Simulation summary

crystal & symmetry & functional & remark & highest-frequency Γ mode without LO–TO splitting [1/cm] \\
\hline
ScZnAlO4 & R3m & MACE-MPA-0 (machine-learned potential) & without LO-TO splitting & 727 \\